Compound, Space group, Functional, Bulk modulus [GPa]
Y5CuS4, C2/m, r2SCAN, 86